{"formula": "Si(110), with one H on each top Si atom, after replacing 0.8 H per nm² by Cl", "case": "1.25 nm² cell", "xc": "r2SCAN+rVV10", "mean Bader charge before the modification (surface Si bonded to 1 Cl of the added atoms) [e]": 0.67, "mean Bader charge after the modification (surface Si bonded to 1 Cl of the added atoms) [e]": 0.53, "mean length of the intact back bonds to Si before the modification (surface Si bonded to 1 Cl of the added atoms) [Å]": 2.346, "mean length of the intact back bonds to Si after the modification (surface Si bonded to 1 Cl of the added atoms) [Å]": 2.344}
{"formula": "an adlayer of SiH3 on Si/Ti-terminated C54-TiSi2(131) (axes a < b < c)", "case": "1.11 nm² cell", "xc": "rev-vdW-DF2", "work function (3.6 per nm²) [eV]": 4.63, "mean Bader charge per adsorbate (3.6 per nm²) [e]": -0.27, "work function (4.5 per nm²) [eV]": 4.56, "mean Bader charge per adsorbate (4.5 per nm²) [e]": -0.27, "work function (5.4 per nm²) [eV]": 4.48, "mean Bader charge per adsorbate (5.4 per nm²) [e]": -0.26}
{"formula": "wurtzite AlN with Ti on 2.08% of the cation sites and C on 2.08% of the anion sites", "case": "stress-free, one quasi-random Al47TiCN47 cell", "xc": "DFT (PBEsol)", "longitudinal sound speed along c at open circuit [km/s]": 10.67}
{"formula": "amorphous Ga2O3", "case": "Ga atom (bonded to 5 O; 3.52 Å from the defect) at an O vacancy holding one H (charge -1; as H on metal; the missing O was bonded to 3 Ga; nearest metals Ga at 1.7 Å, Ga at 1.9 Å, Ga at 2.2 Å, Ga at 2.7 Å and Ga at 3.2 Å)", "xc": "r2SCAN meta-GGA", "remark": "such values missed their lab check; a learned potential made the glass; metals trap two of the electrons, and in HSE06 such forms are almost never as stable as charge +1", "quadrupole coupling C_Q of ⁷¹Ga [MHz]": -18.8, "field-gradient asymmetry η": 0.75}
{"formula": "a-Al2O3 functionalized with OH at 7.2 groups/nm²", "case": "Cl atom (bonded to Ta; accepting an H bond from O; one of 4 alike) of intact adsorbed TaCl5, coverage = 0.90/nm2", "xc": "PBEsol ΔSCF on r2SCAN+rVV10 geometries", "remark": "not checked against measurements; one small patch, and a learned potential made the glass; the surface is metastable, as it has a lower form; a bond of the surface opens", "core-level Cl 2p3/2 binding-energy shift (relative to Cl bonded to Ta in gaseous TaCl5, 2.27 Å from its heavy neighbour) [eV]": -2.97}
{"formula": "O-site vacancy in amorphous quaternary In–Ga–Zn–O, In:Ga:Zn = 3:1:2", "xc": "HISS", "remark": "a learned potential made the glass; not checked against measurements; some of its traps are shallow in r2SCAN, and may ionise in a larger cell", "standard deviation over samples of the transition level (+2/0, between each charge's most stable site) [eV]": 0.19}
{"formula": "Hf-substituted perovskite SrTiO3 (1 Hf on Ti sites per 8 formula units)", "case": "at zero stress", "xc": "DFT (PBEsol)", "remark": "not checked against measurements", "energy relative to 0.875 perovskite SrTiO3 + 0.125 perovskite SrHfO3 [meV per formula unit]": 35.0}
{"formula": "α-cristobalite SiO2(101) with 4.9 NH2 per nm²", "case": "reaction N-H* + InMe3 → N-InMe2* + CH4 (first ligand exchange), 1.63 nm² cell", "xc": "transition-state theory on HSE06-D3(BJ)//r2SCAN+rVV10 with a ωB97M-V cluster correction", "remark": "r2SCAN+rVV10 missed its lab check on barriers; the surface is metastable, as it has a lower form", "log10 of the rate constant of crossing the barrier in s⁻¹ (from the adsorbed state, 100 °C)": -6.2, "log10 of the rate constant of crossing the barrier in s⁻¹ (from the adsorbed state, 200 °C)": -2.2, "log10 of the rate constant of crossing the barrier in s⁻¹ (from the adsorbed state, 300 °C)": 0.4, "log10 of the rate constant of crossing the barrier in s⁻¹ (from the adsorbed state, 400 °C)": 2.3}
{"formula": "amorphous InGaZnO4 of low density (5.53 g/cm³)", "case": "O atom (bonded to 1 In and 2 Ga at 1.83 to 2.22 Å), defect-free, quenched sample 4", "xc": "r2SCAN meta-GGA", "remark": "such values missed their lab check; a learned potential made the glass", "quadrupole coupling C_Q of ¹⁷O [MHz]": 5.54, "field-gradient asymmetry η": 0.78}
{"formula": "Si(001)/SiO2/Hf0.5Zr0.5O2 stack on the silicon substrate", "case": "interface 4, the lower (001) face of Si against SiO2", "xc": "HSE06 hybrid DFT", "remark": "one small model of the interface; this method missed its lab check", "valence band offset (VBM of Si less that of amorphous SiO2) [eV]": 3.78, "conduction band offset (CBM of amorphous SiO2 less that of Si) [eV]": 2.57}
{"formula": "pristine W(110)", "case": "MoF6 adsorbed on a full inhibitor layer of trimethoxy(propyl)silane (bound by Si(nPr)(OMe)3 → SiC5H13O2* + CH2O* + ½ H2; 2.0 per nm²), less one molecule per cell,, 1.48 nm² supercell, gas pressure 10 Pa", "xc": "transition-state theory on r2SCAN+rVV10", "remark": "not checked against measurements; the reference layer relaxed to a lower form; with estimated vibrations", "log10 of the equilibrium fractional coverage by the intact molecule, ignoring reactions (400 °C)": 0.0}
{"formula": "germanium-I", "case": "substitutional Hg dopant, spin magnetic moments of 1 and 0 μB in charge states -1 and -2, respectively", "xc": "HISS", "remark": "from an extrapolated curve; such barriers missed their lab check, and real ones can be far lower", "classical capture barrier from the configuration-coordinate curves (hole capture at charge -2) [eV]": 0.64}
{"formula": "an O vacancy near the interface of SiO2 on the polar faces of GaN", "case": "3.0 Å into the amorphous SiO2 from interface 1, the Ga face, (0001), of GaN against SiO2, total charge 0, reaction: Si-Si + H2 → Si-H + H-Si", "xc": "HISS + transition-state theory with a kT/h prefactor", "remark": "one path at one site in one model; may include a change elsewhere in the stack; not checked against measurements", "log10 of the zero-point-corrected forward rate per second (at 125 °C)": -24.0, "log10 of the zero-point-corrected forward rate per second (at 400 °C)": -8.7, "log10 of the zero-point-corrected reverse rate per second (at 125 °C)": -24.8, "log10 of the zero-point-corrected reverse rate per second (at 400 °C)": -9.2}
{"formula": "TiN(001)/a-HfO2/TiN(001) (+5.2 O/nm²)", "case": "O atom (bonded to 1 Ti at 1.87 Å and 2 Hf at 2.18 to 2.20 Å; 2.8 Å from the defect's centre; 2.1 Å into the amorphous HfO2 from the electrode's outer plane) at Cl on N's site (in the electrode's outer plane) in a stack", "xc": "PBEsol ΔSCF on r2SCAN geometries", "remark": "atoms' shifts narrowly missed their lab check; one small model of the interface; the stack has a lower, rebuilt form; includes a wider rearrangement of the stack; atoms move off their sites; the oxide's binding energies are probably too high", "core-level O 1s binding energy (from the Fermi level, calibrated to one measured line) [eV]": 530.31}
{"formula": "titanium (Ti)", "sg": "P63/mmc", "case": "hydrogen atoms inserted at random interstitial positions, 12.0 defects per 100 lattice sites", "xc": "DFT (PBEsol)", "typical distance from H to the nearest H [Å]": 3.17, "typical distance from H to the nearest Ti [Å]": 2.02, "typical distance from Ti to the nearest Ti [Å]": 2.81}
{"formula": "fcc-Ir(111)/C/fcc-Ir(111) with an interfacial C areal density of 3.5 nm⁻²", "case": "from bottom to top, no twist between close-packed directions, aligned leads", "xc": "PBEsol + Landauer transport", "remark": "the same calculation in r2SCAN missed its lab check on sharp joins of pure metals; an idealized interface", "specific resistance [fΩ m²]": 0.158, "mean electron reflection probability [%]": 23.0, "Landauer conductance per area [×10¹⁵ S/m²]": 1.459}
{"formula": "Si(111)–SiO2 interface", "case": "Si atom (bonded to 1 O at 1.67 Å and 3 Si at 2.32 to 2.38 Å; 5.4 Å from the defect's centre; 0.8 Å into the Si from the interface) at interstitial H (charge +1; 1.2 Å into the amorphous SiO2 from the interface) in a stack", "xc": "HSE06 ΔSCF", "remark": "atoms' shifts narrowly missed their lab check; one small model of the interface; a lower structure may be missing; the frozen core made Si's shifts 12% too large in test molecules", "core-level Si 2p binding-energy shift (relative to the mean line inside the Si without the defect) [eV]": 1.31}
{"formula": "gaseous SiMe3(NMe2)", "case": "name: (dimethylamino)trimethylsilane (DMATMS)", "xc": "ωB97X-D3(BJ)", "zero-point energy [eV]": 5.290}
{"formula": "second transition state in the aqueous cleavage of the Zr-N bond of ZrF3-NHZr(OH)3 (a cluster model of the oxidised surface of a nitride of Zr) by F⁻", "case": "3 further explicit waters, etchant at 1 mol/L, a path on which the metal first binds the new group; at this point: Zr-N breaks", "xc": "ωB97M-V/SMD//B3LYP-D4", "Zr-N Wiberg bond order (bond to the leaving group)": 0.06, "intrinsic atomic orbital charge on the central Zr [e]": 1.86, "intrinsic atomic orbital charge on the leaving N [e]": -0.99}
{"formula": "SiO2 on biaxially strained Si0.75Ge0.25(001) (in-plane lattice constant of Si)", "case": "Si dangling bond (backed by two Si and one Ge, a centre of the Pb family) near the interface, 0.9 Å into the Si0.75Ge0.25 from interface 1, total charge 0, reaction: Si• + NH3 → Si-NH2 + H", "xc": "HISS + transition-state theory with a kT/h prefactor", "remark": "one path at one site in one model; the bonds that change differ from those named; the released atom ends up bonded, not free; may include a change elsewhere in the stack; the products have a lower arrangement; not checked against measurements", "log10 of the zero-point-corrected reverse rate per second (at 125 °C)": 4.1, "log10 of the zero-point-corrected reverse rate per second (at 400 °C)": 7.9}
{"formula": "zinc-blende SiGe", "sg": "F-43m", "case": "Sb on Si's site next to interstitial H, an ordered alloy, net spin 0 μB at charge +2 and 1 μB at charge +1, in a metastable form at charge +1", "xc": "r2SCAN + one-dimensional multiphonon theory with HSE06 coupling", "remark": "one charge is never the lowest (negative U); the pair isn't bound at some charges; from an extrapolated curve; other routes probably dominate; such values missed their lab check badly, and real capture can be far faster", "direct multiphonon capture cross-section at 300 K (electron capture at charge +2) [cm²]": 1.4e-20}
{"formula": "monoclinic hafnium oxide", "case": "substitutional Os impurity at the Hf site, spin magnetic moments of 1 and 2 μB in charge states +3 and +2, respectively", "xc": "DD-r2SCAN", "remark": "such values missed their lab check", "vertical emission energy if radiative (electron capture at charge +3) [eV]": 4.97}
{"formula": "In-Ga-O in the amorphous phase (In:Ga at. ratio 1:1)", "case": "O atom (neighbours Ga at 1.89 Å (which has 4 O), Ga at 2.09 Å (5 O), In at 2.16 Å (6 O), In at 2.21 Å (5 O)), defect-free, melt-quenched sample 3", "xc": "r2SCAN ΔSCF", "remark": "not checked against measurements; a learned potential made the glass", "core-level O 1s binding-energy shift (relative to its element's mean in the defect-free film) [eV]": 0.41}
{"formula": "amorphous oxide with a metal composition of In:Ga:Zn = 1:3:6", "case": "O atom (of a hydroxyl; neighbours Zn at 2.03 Å (which has 4 O), Zn at 2.11 Å (5 O), In at 2.28 Å (5 O); H at 1.002 Å; 1.0 Å from the defect) at interstitial H (charge +1; as a hydroxyl; nearest metals Zn at 2.4 Å, Zn at 2.5 Å, Zn at 2.7 Å, Ga at 2.9 Å and In at 2.9 Å)", "xc": "r2SCAN meta-GGA", "remark": "not checked against measurements; a learned potential made the glass; without the cell's charged background, about 0.2 eV higher per unit of positive charge; with the core hole its sign may differ", "initial-state O 1s binding-energy shift (relative to its element's mean in the defect-free film) [eV]": 1.02, "initial-state O 1s binding-energy shift (relative to the same atom without the defect) [eV]": 1.70}
{"formula": "CH3/Ru(0001) with 1.3 EtCp nm⁻² preadsorbed", "case": "periodic surface cell of 1.59 square nanometres", "xc": "rev-vdW-DF2", "shortest bond from adsorbate C to surface Ru [Å]": 2.29, "longest C-H bond length within the adsorbate [Å]": 1.13}
{"formula": "cleavage of bromine from surface-bound SiH3Br, with SiH3 and Br both staying adsorbed, on TaSi2(10-12) terminated by silicon", "xc": "optB88-vdW//rev-vdW-DF2", "remark": "the same calculation in rev-vdW-DF2 missed its lab check; it probably has a faster way to split", "activation barrier from the adsorbed reactant [eV]": 0.35, "energy of the transition state relative to the gas-phase reactant [eV]": -0.08}
{"formula": "formation of the CH2F⁺/H⁻ ion pair in electron collisions with free CH3F molecules", "xc": "ωB97M-V//ωB97X-D3(BJ)", "remark": "not checked against measurements", "thermochemical threshold energy at 0 K [eV]": 12.45}
{"formula": "amorphous oxide with a metal composition of In:Ga:Zn = 1:3:2", "case": "Ga atom (neighbours O at 1.84, 1.88, 1.90, 2.09 and 2.10 Å; nearest metal Zn at 3.04 Å; 4.66 Å from the defect) at an O vacancy holding one H (charge 0; as H on metal; the missing O was bonded to 1 In and 2 Ga; nearest metals Ga at 1.6 Å, Ga at 1.9 Å, In at 2.5 Å, Zn at 3.3 Å and In at 3.5 Å)", "xc": "r2SCAN meta-GGA", "remark": "not checked against measurements; a learned potential made the glass; it may ionize in a larger cell; this method's Ga and In couplings were 30 to 70% too small in two measured radicals; the isotropic part lacks core polarization; this form is never the stable one in HSE06", "isotropic ⁶⁹Ga hyperfine coupling [MHz]": 92.6, "principal ⁶⁹Ga hyperfine value (smallest in size) [MHz]": 89.6, "principal ⁶⁹Ga hyperfine value (middle in size) [MHz]": 89.9, "principal ⁶⁹Ga hyperfine value (largest in size) [MHz]": 98.3}
{"formula": "CH3CCC(CH3)O adsorbed on Ru/Si-terminated CsCl-type RuSi(110)", "xc": "r2SCAN+rVV10//rev-vdW-DF2", "remark": "the same calculation in rev-vdW-DF2 missed its lab check on binding energies", "harmonic free energy of adsorption at 10 Pa (200 °C) [eV]": -1.12, "harmonic free energy of adsorption at 10 Pa (300 °C) [eV]": -0.79, "harmonic free energy of adsorption at 10 Pa (400 °C) [eV]": -0.46}
{"formula": "an isolated pair of neutral Na and Cl atoms", "case": "lowest electronic state found, relative to the separate atoms", "xc": "scalar-relativistic CCSD(T)", "remark": "not checked against measurements", "interaction energy (1.5 Å apart) [eV]": 5.408, "interaction energy (1.6 Å apart) [eV]": 2.195, "interaction energy (1.8 Å apart) [eV]": -1.633, "interaction energy (2 Å apart) [eV]": -3.336}
{"formula": "3C-silicon carbide", "sg": "F-43m", "case": "substitutional Nb impurity at the C site, 1E20 defects/cm3 of charge +3, Nb shifted off its lattice site (interstitial-like, adjacent vacancy), phonon scattering by carriers not included", "xc": "r2SCAN + T-matrix and Boltzmann transport", "remark": "this method missed its lab check on dopants that give free carriers; may not be converged in the phonon mesh", "lattice thermal conductivity at 300 K (with only the defect's mass change) [W/(m K)]": 214}
{"formula": "the gas-phase dissociative electron attachment e⁻ + Ru(O)H2 → RuH2⁻ + O", "xc": "CCSD(T)//ωB97X-D3(BJ)", "remark": "not checked against measurements; some of this molecule's thresholds have a large triples correction", "thermochemical threshold energy at 0 K [eV]": 4.07}